DFT results

Task: estimate the r2SCAN+rVV10 with HSE06 band edges result for the O_i defect in cadmoselite (cadmium selenide) (remark: a lower state may be missing; such peaks were too low in GaN).
Answer: emission peak energy for radiative electron capture in charge state +1 0.96 eV

Task: estimate the r2SCAN with HSE06 band edges result for the F_O defect in alpha-quartz germanium dioxide [No. 152] (remark: such peaks were too low in GaN; this method missed its lab check on levels).
Answer: luminescence band maximum for radiative capture of a hole by the defect with charge -1 1.71 eV

Q: What does r2SCAN+rVV10 with HSE06 band edges give for interstitial Ni in 3R-MoS2 [R3m] (remark: a lower state may be missing; such peaks were too low in GaN)?
A: The emission peak energy for radiative electron capture in charge state +1 is 1.23 eV.

Q: What does r2SCAN with HSE06 band edges give for Mn on Si's site in zinc-blende GeSi [F-43m] (remark: such peaks were too low in GaN; this method missed its lab check on levels)?
A: The luminescence band maximum for radiative capture of a hole by the defect with charge -1 is 0.48 eV.

Q: What does r2SCAN with HSE06 band edges give for the Pb_Al defect in alpha-alumina (remark: such peaks were too low in GaN; this method missed its lab check on levels)?
A: The luminescence band maximum for radiative capture of a hole by the defect with charge 0 is 2.86 eV.

Q: What does r2SCAN with HSE06 band edges give for the C_i defect in monoclinic gallium oxide (remark: a lower state may be missing; such peaks were too low in GaN)?
A: The luminescence band maximum for radiative capture of a hole by the defect with charge 0 is 1.76 eV.

Task: estimate the r2SCAN with HSE06 band edges result for Mo on La's site in hexagonal La2O3 [P-3m1] (remark: such peaks were too low in GaN).
Answer: emission peak energy for radiative electron capture in charge state +3 1.66 eV

Q: What does r2SCAN with HSE06 band edges give for the Pd_i defect in cubic diamond (carbon) (remark: a lower state may be missing; not converged with the cell's size; such peaks were too low in GaN)?
A: The luminescence band maximum for radiative capture of a hole by the defect with charge -1 is 3.08 eV.

Q: What does r2SCAN with HSE06 band edges give for interstitial B in ZrO2 [P42/nmc] (remark: a lower state may be missing; such peaks were too low in GaN)?
A: The luminescence band maximum for radiative capture of a hole by the defect with charge -1 is 3.61 eV.

Q: What does r2SCAN with HSE06 band edges give for the Sb_B defect in BN (boron nitride) [No. 216] (remark: an unsure finite-size correction; such peaks were too low in GaN)?
A: The luminescence band maximum for radiative capture of a hole by the defect with charge +1 is 2.96 eV.

Q: What does r2SCAN with HSE06 band edges give for Cu on Zr's site in HfZrO4 [P-1] (an ordered alloy) (remark: such peaks were too low in GaN; this method missed its lab check on levels)?
A: The emission peak energy for radiative electron capture in charge state -1 is 2.50 eV.

Q: What does r2SCAN with HSE06 band edges give for Zn on Y's site in rhombohedral YOF [R-3m] (remark: such peaks were too low in GaN; this method missed its lab check on levels)?
A: The emission peak energy for radiative electron capture in charge state 0 is 4.40 eV.

Q: What does r2SCAN+rVV10 with HSE06 band edges give for the Ag_W defect in tungstenite (tungsten disulfide) [No. 194] (remark: a lower state may be missing; such peaks were too low in GaN)?
A: The luminescence band maximum for radiative capture of a hole by the defect with charge -2 is 1.16 eV.

Task: estimate the r2SCAN+rVV10 with HSE06 band edges result for the Cl_Se defect in cristobalite-like germanium diselenide [No. 122] (remark: a charge may not be stable; such peaks were too low in GaN; this method missed its lab check on levels).
Answer: luminescence band maximum for radiative capture of a hole by the defect with charge 0 0.50 eV

Task: estimate the r2SCAN with HSE06 band edges result for the Mo_Ti defect in rutile titanium dioxide [No. 136] (remark: such peaks were too low in GaN).
Answer: luminescence band maximum for radiative capture of a hole by the defect with charge +1 1.29 eV

Task: estimate the r2SCAN+rVV10 with HSE06 band edges result for the Co_i defect in 2H-tungsten diselenide [No. 194] (remark: a lower state may be missing; a charge may not be stable; such peaks were too low in GaN).
Answer: luminescence band maximum for radiative capture of a hole by the defect with charge 0 0.62 eV

Q: What does r2SCAN+rVV10 with HSE06 band edges give for the O_Te defect in sphalerite zinc telluride (remark: a charge may not be stable; such peaks were too low in GaN)?
A: The luminescence band maximum for radiative capture of a hole by the defect with charge -1 is 1.51 eV.

Task: estimate the r2SCAN with HSE06 band edges result for the W_i defect in beta-silicon carbide (remark: a lower state may be missing; such peaks were too low in GaN).
Answer: luminescence band maximum for radiative capture of a hole by the defect with charge +1 0.80 eV

Q: What does r2SCAN with HSE06 band edges give for H on N's site in Si2ON2 [Cmc21] (remark: such peaks were too low in GaN)?
A: The emission peak energy for radiative electron capture in charge state +2 is 2.60 eV.

Q: What does r2SCAN with HSE06 band edges + a polaron self-interaction correction give for the Mg_B defect in Al7BN8 [No. 8] (an ordered alloy) (remark: such peaks were too low in GaN; this method missed its lab check on levels)?
A: The emission peak energy for radiative electron capture in charge state 0 is 3.67 eV.

Task: estimate the r2SCAN with HSE06 band edges + a polaron self-interaction correction result for Cu on Cd's site in zinc-blende CdS [F-43m] (remark: such peaks were too low in GaN; this method missed its lab check on levels).
Answer: emission peak energy for radiative electron capture in charge state 0 0.41 eV

Task: estimate the r2SCAN with HSE06 band edges result for interstitial Ta in cubic Y2O3 [Ia-3] (remark: a lower state may be missing; an unsure finite-size correction; such peaks were too low in GaN).
Answer: emission peak energy for radiative electron capture in charge state +5 1.91 eV

Q: What does r2SCAN with HSE06 band edges give for the Ru_i defect in ordered Ge0.25Si0.75 [No. 115] (an ordered alloy) (remark: a lower state may be missing; such peaks were too low in GaN; this method missed its lab check on levels)?
A: The emission peak energy for radiative electron capture in charge state +1 is 0.67 eV.

Task: estimate the r2SCAN with HSE06 band edges result for La on Ga's site in wurtzite GaN [P63mc] (remark: such peaks were too low in GaN).
Answer: emission peak energy for radiative electron capture in charge state +1 2.39 eV